Computed values

At the HSE06 + transition-state theory with a kT/h prefactor level, an As DB with one Al, one Ga and one In back bond near the Al2O3/As-terminated In0.5Ga0.5As(001) interface (1.0 Å into the In0.5Ga0.5As from interface 2, the lower As-terminated (001) face of In0.5Ga0.5As against Al2O3, total charge +1, reaction: As-H + H on an anion → bare As + H2) (remark: one path at one site in one model; the bonds that change differ from those named; an end point may not be fully relaxed; more than one step, with one saddle converged; a lower spin state wasn't relaxed; not checked against measurements) shows a base-10 logarithm of the reverse rate constant (s⁻¹) including zero-point energy at 125 °C of 3.6 and a base-10 logarithm of the reverse rate constant (s⁻¹) including zero-point energy at 400 °C of 7.6.
According to HISS + transition-state theory with a kT/h prefactor, an O vacancy near an interface of the HfO2/SiO2/Si(001) stack (2.6 Å into the amorphous SiO2 from interface 1, the upper (001) face of Si against SiO2, total charge 0, reaction: among the atoms of Si-Si + HF, a step that breaks F-H and forms Hf-O, O-Hf, Si-H and Si-F) (remark: one path at one site in one model; a more direct path may be much lower; not checked against measurements) has a base-10 logarithm of the reverse rate constant (s⁻¹) including zero-point energy at 125 °C of -47.7 and a base-10 logarithm of the reverse rate constant (s⁻¹) including zero-point energy at 400 °C of -22.7.
At the HSE06 + transition-state theory with a kT/h prefactor level, normal O site near the interface of an amorphous SiO2 film on amorphous InGaZnO4 (1.2 Å into the amorphous InGaZnO4 from interface 2, total charge +1, reaction: O-H → H on another O, sought towards the channel's middle) (remark: one path at one site in one model; not checked against measurements) shows a base-10 logarithm of the reverse rate constant (s⁻¹) including zero-point energy at 125 °C of 10.0 and a base-10 logarithm of the reverse rate constant (s⁻¹) including zero-point energy at 400 °C of 11.4.
At the HSE06 + transition-state theory with a kT/h prefactor level, a regular O atom near the interface of amorphous HfO2 on amorphous InGa3Zn2O8 (0.7 Å into the amorphous InGa3Zn2O8 from interface 2, total charge +1, reaction: O-H → H on another O, sought towards the channel's middle) (remark: one path at one site in one model; an end point may not be fully relaxed; may include a change elsewhere in the stack; the products have a lower arrangement; not checked against measurements) shows a base-10 logarithm of the reverse rate constant (s⁻¹) including zero-point energy at 125 °C of 10.1 and a base-10 logarithm of the reverse rate constant (s⁻¹) including zero-point energy at 400 °C of 11.5.
According to LC-ωPBE + transition-state theory with a kT/h prefactor, a Si dangling bond (backed by three Si, a centre of the Pb family) near the interface of SiO2 on (110)-oriented Si (0.7 Å into the Si from interface 2, total charge 0, reaction: Si• + HF → Si-F + H) (remark: one path at one site in one model; the released atom ends up bonded, not free; an end point may not be fully relaxed; more than one step, with one saddle converged; not checked against measurements) has a base-10 logarithm of the reverse rate constant (s⁻¹) including zero-point energy at 125 °C of -0.2 and a base-10 logarithm of the reverse rate constant (s⁻¹) including zero-point energy at 400 °C of 5.4.
According to RPBE + transition-state theory with a kT/h prefactor, oxygen vacancy near the GeO2/Ge(001) interface (0.6 Å into the amorphous GeO2 from interface 1, total charge 0, reaction: Ge-Ge + H2O → Ge-OH + H-Ge) (remark: one path at one site in one model; an end point may not be fully relaxed; may include a change elsewhere in the stack; not checked against measurements) has a base-10 logarithm of the reverse rate constant (s⁻¹) including zero-point energy at 125 °C of 1.1 and a base-10 logarithm of the reverse rate constant (s⁻¹) including zero-point energy at 400 °C of 6.1.
According to HISS + transition-state theory with a kT/h prefactor, near-interfacial V_O in an amorphous HfO2/In3GaZn2O8 bilayer, both layers amorphous (0.5 Å into the amorphous In3GaZn2O8 from interface 1, total charge +1, reaction: H in the O vacancy → the vacancy + H on a nearby anion) (remark: one path at one site in one model; the products have a lower arrangement; not checked against measurements) has a base-10 logarithm of the reverse rate constant (s⁻¹) including zero-point energy at 125 °C of -2.7 and a base-10 logarithm of the reverse rate constant (s⁻¹) including zero-point energy at 400 °C of 3.9.
At the HISS + transition-state theory with a kT/h prefactor level, a regular O atom near the interface of amorphous HfO2 on amorphous In2O3 (3.7 Å into the amorphous In2O3 from interface 1, total charge +1, reaction: O-H → H on another O, sought towards the channel's middle) (remark: one path at one site in one model; not checked against measurements) shows a base-10 logarithm of the reverse rate constant (s⁻¹) including zero-point energy at 125 °C of 6.5 and a base-10 logarithm of the reverse rate constant (s⁻¹) including zero-point energy at 400 °C of 9.4.
According to RPBE + transition-state theory with a kT/h prefactor, ordinary In–O bond in the vicinity of the interface of amorphous Al2O3 on amorphous InGaZn4O7 (2.0 Å into the amorphous InGaZn4O7 from interface 2, total charge 0, reaction: among the atoms of In-O + HF, a step that breaks In-O, Zn-F, Zn-O, Zn-O, O-H and Al-O and forms In-F, Zn-O, Zn-O, Zn-F, O-Al, Al-O and O-H) (remark: one path at one site in one model; a more direct path may be much lower; not checked against measurements) has a base-10 logarithm of the reverse rate constant (s⁻¹) including zero-point energy at 125 °C of 6.8 and a base-10 logarithm of the reverse rate constant (s⁻¹) including zero-point energy at 400 °C of 9.5.
According to r2SCAN + transition-state theory with a kT/h prefactor, a regular O atom near the interface of amorphous Al2O3 on amorphous InGa3Zn2O8 (1.2 Å into the amorphous Al2O3 from interface 2, total charge +1, reaction: O-H → H on another O, sought towards the channel's middle) (remark: one path at one site in one model; the products have a lower arrangement; not checked against measurements) has a base-10 logarithm of the reverse rate constant (s⁻¹) including zero-point energy at 125 °C of -1.1 and a base-10 logarithm of the reverse rate constant (s⁻¹) including zero-point energy at 400 °C of 4.9.
According to HSE06 + transition-state theory with a kT/h prefactor, a near-interface C dangling bond with three Si back-bonds at SiO2 on both polar faces of 4H-SiC, in model 4 (0.8 Å into the 4H-SiC from interface 2, the C face, (000-1), of 4H-SiC against SiO2, total charge 0, reaction: C• + H2 → C-H + H) (remark: one path at one site in one model; the products have a lower arrangement; this method missed its lab check) has a base-10 logarithm of the reverse rate constant (s⁻¹) including zero-point energy at 125 °C of 7.7 and a base-10 logarithm of the reverse rate constant (s⁻¹) including zero-point energy at 400 °C of 10.1.
According to HSE06 + transition-state theory with a kT/h prefactor, near-interface trivalent germanium (two Ge back bonds, one O back bond), HfO2 on Ge(001) (0.4 Å into the Ge from interface 2, the lower (001) face of Ge against HfO2, total charge +1, reaction: Ge-H + H on an anion → bare Ge + H2) (remark: one path at one site in one model; the bonds that change differ from those named; may include a change elsewhere in the stack; the end differs between HSE06 and r2SCAN; not checked against measurements) has a base-10 logarithm of the reverse rate constant (s⁻¹) including zero-point energy at 125 °C of 10.5 and a base-10 logarithm of the reverse rate constant (s⁻¹) including zero-point energy at 400 °C of 11.7.
At the HSE06 + transition-state theory with a kT/h prefactor level, a Ga dangling bond (two Sb and one O neighbours) near the interface of Al2O3 on Ga-terminated GaSb(001) (0.2 Å into the GaSb from interface 1, the upper cation-terminated (001) face of GaSb against Al2O3, total charge 0, reaction: Ga• + H2 → Ga-H + H) (remark: one path at one site in one model; the released atom ends up bonded, not free; the products have a lower arrangement; not checked against measurements) shows a base-10 logarithm of the reverse rate constant (s⁻¹) including zero-point energy at 125 °C of 2.2 and a base-10 logarithm of the reverse rate constant (s⁻¹) including zero-point energy at 400 °C of 6.8.
According to HSE06 + transition-state theory with a kT/h prefactor, a regular Hf-O bond near the interface of HfO2 on Si(001) (1.7 Å into the amorphous HfO2 from interface 1, the upper (001) face of Si against HfO2, total charge 0, reaction: among the atoms of Hf-O + H2, a step that breaks Si-O and H-H and forms Si-H, O-Hf and O-H) (remark: one path at one site in one model; a more direct path may be much lower; an end point may not be fully relaxed; more than one step, with one saddle converged; not checked against measurements) has a base-10 logarithm of the reverse rate constant (s⁻¹) including zero-point energy at 125 °C of 0.0 and a base-10 logarithm of the reverse rate constant (s⁻¹) including zero-point energy at 400 °C of 5.5.
According to RPBE + transition-state theory with a kT/h prefactor, V_O near the SiO2/Si0.75Ge0.25(001) interface, Si0.75Ge0.25 strained to Si (2.0 Å into the amorphous SiO2 from interface 1, total charge 0, reaction: Si-Si + H2 → Si-H + H-Si) (remark: one path at one site in one model; may include a change elsewhere in the stack; not checked against measurements) has a base-10 logarithm of the reverse rate constant (s⁻¹) including zero-point energy at 125 °C of -12.8 and a base-10 logarithm of the reverse rate constant (s⁻¹) including zero-point energy at 400 °C of -2.1.
According to r2SCAN + transition-state theory with a kT/h prefactor, normal O site near the interface of an amorphous Al2O3 film on amorphous InGaZnO4 (5.1 Å into the amorphous Al2O3 from interface 2, total charge +1, reaction: O-H → H on another O, sought towards the channel's middle) (remark: one path at one site in one model; not checked against measurements) has a base-10 logarithm of the reverse rate constant (s⁻¹) including zero-point energy at 125 °C of 0.3 and a base-10 logarithm of the reverse rate constant (s⁻¹) including zero-point energy at 400 °C of 5.7.
According to HISS + transition-state theory with a kT/h prefactor, near-interfacial V_O in an amorphous HfO2/Al2O3 bilayer, both layers amorphous (1.9 Å into the amorphous HfO2 from interface 1, total charge +2, reaction: H in the O vacancy + H on a nearby anion → the vacancy + H2) (remark: one path at one site in one model; not checked against measurements) has a base-10 logarithm of the reverse rate constant (s⁻¹) including zero-point energy at 125 °C of -21.3 and a base-10 logarithm of the reverse rate constant (s⁻¹) including zero-point energy at 400 °C of -7.1.
At the r2SCAN + transition-state theory with a kT/h prefactor level, a Ga dangling bond (two As and one O neighbours) near the interface of Al2O3 on Ga-terminated GaAs(001) (0.8 Å into the GaAs from interface 1, the upper cation-terminated (001) face of GaAs against Al2O3, total charge 0, reaction: Ga-H + HF → Ga-F + H2) (remark: one path at one site in one model; the products have a lower arrangement; not checked against measurements) shows a base-10 logarithm of the reverse rate constant (s⁻¹) including zero-point energy at 125 °C of -5.5 and a base-10 logarithm of the reverse rate constant (s⁻¹) including zero-point energy at 400 °C of 2.3.
At the HISS + transition-state theory with a kT/h prefactor level, a Si dangling bond (backed by two Si and one Ge, a model of the Pb1 centre) near the interface of SiO2 on Si0.5Ge0.5(001) strained to Si (1.0 Å into the Si0.5Ge0.5 from interface 1, total charge +1, reaction: Si-H → bare Si + H in a nearby bond) (remark: one path at one site in one model; the same calculation in HSE06 missed its lab check) shows a base-10 logarithm of the reverse rate constant (s⁻¹) including zero-point energy at 125 °C of 4.5 and a base-10 logarithm of the reverse rate constant (s⁻¹) including zero-point energy at 400 °C of 8.1.
According to LC-ωPBE + transition-state theory with a kT/h prefactor, a Ge dangling bond (backed by two Ge and one O) near the interface of SiO2 on Ge(001) (0.6 Å into the Ge from interface 1, total charge 0, reaction: Ge• + H2O → Ge-OH + H) (remark: one path at one site in one model; the bonds that change differ from those named; the released atom ends up bonded, not free; an end point may not be fully relaxed; not checked against measurements) has a base-10 logarithm of the reverse rate constant (s⁻¹) including zero-point energy at 125 °C of 6.1 and a base-10 logarithm of the reverse rate constant (s⁻¹) including zero-point energy at 400 °C of 9.1.
At the r2SCAN + transition-state theory with a kT/h prefactor level, a N3≡Ga• dangling bond near the Al2O3/Al0.25Ga0.75N(0001) interface (0.9 Å into the Al0.25Ga0.75N from interface 1, the Ga face, (0001), of Al0.25Ga0.75N against Al2O3, total charge 0, reaction: Ga• + HCl → Ga-Cl + H) (remark: one path at one site in one model; the released atom ends up bonded, not free; not checked against measurements) shows a base-10 logarithm of the reverse rate constant (s⁻¹) including zero-point energy at 125 °C of 4.0 and a base-10 logarithm of the reverse rate constant (s⁻¹) including zero-point energy at 400 °C of 7.9.
According to HISS + transition-state theory with a kT/h prefactor, near-interfacial V_O in an amorphous ZrO2/SiO2 bilayer, both layers amorphous (0.3 Å into the amorphous ZrO2 from interface 1, total charge 0, reaction: the O vacancy + H2 → 2 H on its cations) (remark: one path at one site in one model; the H2 is bound to the site; not checked against measurements) has a base-10 logarithm of the reverse rate constant (s⁻¹) including zero-point energy at 125 °C of -5.1 and a base-10 logarithm of the reverse rate constant (s⁻¹) including zero-point energy at 400 °C of 2.5.
According to RPBE + transition-state theory with a kT/h prefactor, ordinary Zn–O bond in the vicinity of the interface of amorphous HfO2 on amorphous InGaZnO4 (0.4 Å into the amorphous HfO2 from interface 1, total charge 0, reaction: Zn-O + H2 → Zn-H + H-O) (remark: one path at one site in one model; the products have a lower arrangement; not checked against measurements) has a base-10 logarithm of the reverse rate constant (s⁻¹) including zero-point energy at 125 °C of 10.5 and a base-10 logarithm of the reverse rate constant (s⁻¹) including zero-point energy at 400 °C of 11.7.
At the HISS + transition-state theory with a kT/h prefactor level, an As3≡Ga• dangling bond near the HfO2/GaAs(110) interface (1.0 Å into the GaAs from interface 2, the lower (110) face of GaAs against HfO2, total charge +1, reaction: Ga-H + H on an anion → bare Ga + H2) (remark: one path at one site in one model; not checked against measurements) shows a base-10 logarithm of the reverse rate constant (s⁻¹) including zero-point energy at 125 °C of 5.9 and a base-10 logarithm of the reverse rate constant (s⁻¹) including zero-point energy at 400 °C of 9.0.